PdZrTe₂S₂ (P2/m, No. 10) by r²SCAN => cell volume per atom 24.2 A^3/atom